Computed values

(1 0 1)-oriented tetragonal Zr$_{3}$Pd$_{2}$Al surface (space group P4/mmm), film 11.7 angstroms in thickness / DFT (PBEsol) / specific surface energy: 2.01 J m⁻²
H2HgNCl (space group Pmma), neutral N vacancy, 40-atom cell / EV93 / total spin magnetic moment of the cell: 0.998 μ_B / maximum atom-resolved spin moment: 0.154 μ_B
cubic MgRhSb (space group F$\bar{4}$3m), Ca$_\text{Mg}$, 1/8 substitution / TM / ΔE$_{sub}$: -0.08 eV
monoclinic Sb$_{2}$STe$_{2}$ (space group P2/m), 2D slab, 2 monolayers / SG4 / electron affinity (EA): 4.61 eV
monoclinic TiAl$_{6}$ (space group C2/m), neutral V$_\text{Ti}$, 56 atoms/cell / HISS / DOS near E$_{F}$ (about ±0.4 eV): 0.428 states/eV per atom
Be2SnGeP4 (space group I-4) / DFT (PBEsol) / min. optical phonon freq. at Γ (imag. as negative): 111.3 cm^-1
monoclinic ordered Zr$_{0.5}$Ti$_{0.5}$Te$_{2}$ (space group C2/m), 2D slab, 2 monolayers / rev-vdW-DF2 / DOS near E$_{F}$ (about ±0.2 eV): 0.362 states/eV per atom
cubic Ra$_{2}$CaSeO$_{6}$ (space group Fm$\bar{3}$m) / PET-MAD-S 1.6 (machine-learned potential) / longitudinal sound speed in the polycrystalline material: 5.200 km/s / polycrystalline transverse sound velocity: 3.084 km/s / Debye temperature Θ$_{D}$ from the average sound velocity: 418.8 K
(1 1 0)-oriented tetragonal ScZrRuIn surface (space group P4mm), film 4.5 angstroms in thickness / DFT-LDA (remark: doubtful: it includes the strain energy of another functional's geometry) / specific surface energy: 1.60 J m⁻²
cubic ordered Hf$_{0.5}$Zr$_{0.5}$Ir$_{2}$ (space group F$\bar{4}$3m) / MACE-MPA-0 (machine-learned potential) / formation energy from the elements: -0.68 eV per atom
(1 0 0)-oriented monoclinic Mg$_{2}$B surface (space group C2/m), film 10.8 angstroms in thickness / DFT (PBEsol) / DOS near E$_{F}$ (about ±0.2 eV): 0.304 states/eV per atom
CsRbH2Cl4 (space group I422), (100) surface, 3.6 Å film / SG4 / electron affinity (EA): 1.42 eV
tetragonal La$_{4}$Y$_{4}$BiSb$_{3}$ (space group I4mm) / r2SCAN meta-GGA / density ρ: 6.471 g/cm³ / avg. NN distance r$_{NN}$: 3.311 angstrom / lattice parameter along the a axis: 6.551 angstrom / c: 17.76 angstrom / mean Bi–neighbor distance (9 nearest neighbors): 3.356 angstrom / mean Sb–neighbor distance (9 nearest neighbors): 3.337 angstrom
(0 1 0)-oriented monoclinic CsSnFBr$_{2}$ surface (space group P2$_{1}$/m), film 8.7 angstroms in thickness / DFT (PBEsol) (remark: doubtful: the cells may differ in a second way, such as a distortion that only some of them made, so their differences needn't come from the stated change) / VBM depth below vacuum: 5.47 eV
hexagonal BaAl$_{4}$O$_{7}$ (space group P6$_{3}$/m) / HISS (remark: doubtful) / hole eff. mass (directional harmonic avg.): 3.421 m0
monoclinic Ir$_{4}$Si$_{5}$ (space group P2$_{1}$/m), Cd$_\text{Ir}$ (next to 3 Ir and 7 Si), 1/16 substitution / PET-OMAD-S (machine-learned potential) / ΔE$_{sub}$: 3.23 eV
monoclinic Ge$_{8}$S$_{3}$Se$_{4}$Te (space group Cm), neutral V$_\text{Ge}$ (site 2 of 8), 48-atom cell, chemical potentials of the pure elements / rev-vdW-DF2 (remark: doubtful: it includes the strain energy of another functional's geometry) / defect formation enthalpy ΔH$_{f}$: 0.51 eV
Pb4S2SeTe (space group R-3m), Bi substituting for Pb (next to 3 S and 3 Se), 1 in 16 / r2SCAN meta-GGA / ΔE$_{sub}$: 1.31 eV
Au4AgCu2Sn5 (space group P3m1), Pt substituting for Au (site 2 of 4), 1 in 12 / HISS / DOS near E$_{F}$ (about ±0.4 eV): 0.296 states/eV per atom
orthorhombic Hf$_{2}$TiGeO$_{8}$ (space group Pmmm), Nb$_\text{Ti}$, 1/4 substitution / DFT (PBEsol) / ΔE$_{sub}$: 1.41 eV
monoclinic HfAu$_{6}$In (space group C2/m), neutral Au$_\text{In}$, 32 atoms/cell / r2SCAN meta-GGA / average outward relaxation of the first-neighbor shell around the defect: -0.014 angstrom / greatest distance moved by any host atom: 0.025 angstrom
YInI6, neutral I vacancy in a sheet, 32-atom cell / HSE12s / VBM depth below vacuum: 5.45 eV
ZrNi4In (space group F-43m), Sn substituting for In, 25% Sn / r2SCAN meta-GGA / DOS near E$_{F}$ (about ±0.4 eV): 0.814 states/eV per atom
(11$\bar{2}$0)-oriented trigonal NaCuBrI surface (space group P3m1), film 6.5 angstroms in thickness / DFT (PBEsol) / VBM depth below vacuum: 5.37 eV
RbKCdSn (space group Amm2) / SOGGA / atomic volume: 38.0 Å³/atom
trigonal In$_{2}$Al$_{6}$AsSb$_{7}$ (space group P3m1), S$_\text{Sb}$ (site 6 of 7), 1/28 substitution / r2SCAN+rVV10 (remark: doubtful: the moment doesn't fit the electron count, so bands are partly filled on this k-mesh) / total spin magnetic moment of the cell: 0.556 μ_B / maximum atom-resolved spin moment: 0.037 μ_B
orthorhombic K$_{8}$Au$_{4}$P$_{2}$BiSb (space group Imm2) / HSE06 hybrid DFT / ΔE$_{mix}$ vs. Amm2 K$_{4}$Au$_{2}$PBi and Amm2 K$_{4}$Au$_{2}$PSb: 0.142 meV atom⁻¹
orthorhombic CaSn$_{2}$S$_{5}$ (space group Pmmn) / HSE06+D3(BJ) / theoretical bandgap energy: 2.21 eV
(11$\bar{2}$0)-oriented trigonal Pb$_{3}$Se$_{2}$Te surface (space group P$\bar{3}$m1), film 8.8 angstroms in thickness / HSE12s / theoretical direct band gap: 1.634 eV
hexagonal MgZr$_{4}$InC$_{2}$ (space group P$\bar{6}$m2), Sn$_\text{In}$, 1/4 substitution / DFT-LDA (remark: doubtful: it includes the strain energy of another functional's geometry) / ΔE$_{sub}$: -0.51 eV
ZrV2O7 (space group Pa-3), Ir substituting for V, 1 in 8 / DD-PBE0 / theoretical HOMO-LUMO gap: 2.913 eV
hexagonal Ca$_{2}$Pd$_{3}$Sb (space group P6$_{3}$/mmc) / r2SCAN+SOC / DOS near E$_{F}$ (about ±0.4 eV): 0.476 states/eV per atom